First-principles data

* Ni at the Σ9 (114)[1-10] symmetric tilt grain boundary in fcc Cu, one solute atom per 1.08 nm²: PBEsol (remark: only its sign in r2SCAN was checked against measurements) change in ideal work of separation per segregant atom, Rice-Wang thermodynamic model, segregant at its most favourable site on either fracture surface (negative if embrittling) 0.07 eV